Calculated properties

- C28H16Cd2N4O8 [P-1]: r2SCAN+rVV10 cadmium electric field gradient (Vzz) -8.78 ×10²¹ V/m², EFG asymmetry parameter η at the Cd site 0.50
- C₁₈H₁₅BrNO₃P [P-1]: r2SCAN+rVV10 phosphorus electric field gradient (Vzz) -4.86 ×10²¹ V/m², EFG asymmetry parameter η at the P site 0.18, nitrogen electric field gradient (Vzz) -8.34 ×10²¹ V/m², EFG asymmetry parameter η at the N site 0.35, absolute value of the nuclear quadrupole coupling constant of nitrogen 4.12 MHz, highest N NQR frequency 3.45 MHz
- Pt(PO₄)(OH) [P-1]: r2SCAN hydrogen electric field gradient (Vzz) 2.99 ×10²¹ V/m², EFG asymmetry parameter η at the H site 0.17, absolute value of the nuclear quadrupole coupling constant of hydrogen 0.206 MHz, highest H NQR frequency 0.164 MHz, phosphorus electric field gradient (Vzz) 1.85 ×10²¹ V/m², EFG asymmetry parameter η at the P site 0.34
- Sc₃Au₂Hg₃ [P-62m]: r2SCAN scandium electric field gradient (Vzz) 2.93 ×10²¹ V/m², EFG asymmetry parameter η at the Sc site 0.75, absolute value of the nuclear quadrupole coupling constant of scandium 15.6 MHz, highest Sc NQR frequency 3.15 MHz
- RaSb₂Cl₁₂ [P1]: r2SCAN+rVV10 radium electric field gradient (Vzz) 4.64 ×10²¹ V/m², EFG asymmetry parameter η at the Ra site 0.37
- InAlS3 [P21/m]: r2SCAN+rVV10 indium electric field gradient (Vzz) 16.2 ×10²¹ V/m², EFG asymmetry parameter η at the In site 0.74, absolute value of the nuclear quadrupole coupling constant of indium 303 MHz, highest In NQR frequency 48.1 MHz, aluminum electric field gradient (Vzz) -0.35 ×10²¹ V/m², EFG asymmetry parameter η at the Al site 0.07
- FrSiH₃ [Pnma]: r2SCAN francium electric field gradient (Vzz) -5.09 ×10²¹ V/m², EFG asymmetry parameter η at the Fr site 0.60, silicon electric field gradient (Vzz) -6.23 ×10²¹ V/m², EFG asymmetry parameter η at the Si site 0.08
- Sr₂CuAu₃Sb₄ [P-4m2]: r2SCAN+rVV10 strontium electric field gradient (Vzz) 1.42 ×10²¹ V/m², EFG asymmetry parameter η at the Sr site 0.09, absolute value of the nuclear quadrupole coupling constant of strontium 10.5 MHz, highest Sr NQR frequency 1.75 MHz, copper electric field gradient (Vzz) -1.11 ×10²¹ V/m², EFG asymmetry parameter η at the Cu site 0.00
- Fe₃Ni₂Pd₃ [Pmmm]: r2SCAN nickel electric field gradient (Vzz) -1.19 ×10²¹ V/m², EFG asymmetry parameter η at the Ni site 0.24, absolute value of the nuclear quadrupole coupling constant of nickel 4.66 MHz, highest Ni NQR frequency 2.35 MHz
- Ba₂Ca₃Zn₂ [Cmmm]: r2SCAN barium electric field gradient (Vzz) -3.11 ×10²¹ V/m², EFG asymmetry parameter η at the Ba site 0.90, absolute value of the nuclear quadrupole coupling constant of barium 17.7 MHz, highest Ba NQR frequency 9.99 MHz, zinc electric field gradient (Vzz) -0.35 ×10²¹ V/m², EFG asymmetry parameter η at the Zn site 0.58
- Zr₆CBr₁₂ [R-3]: r2SCAN+rVV10 zirconium electric field gradient (Vzz) 2.15 ×10²¹ V/m², EFG asymmetry parameter η at the Zr site 0.45, absolute value of the nuclear quadrupole coupling constant of zirconium 9.16 MHz, highest Zr NQR frequency 2.65 MHz, carbon electric field gradient (Vzz) -0.016 ×10²¹ V/m², EFG asymmetry parameter η at the C site 0.00
- CuMg₃₀AlO₃₂ [P4/mmm]: r2SCAN copper electric field gradient (Vzz) 7.32 ×10²¹ V/m², EFG asymmetry parameter η at the Cu site 0.00, absolute value of the nuclear quadrupole coupling constant of copper 38.9 MHz, highest Cu NQR frequency 19.5 MHz, aluminum electric field gradient (Vzz) -3.15 ×10²¹ V/m², EFG asymmetry parameter η at the Al site 0.00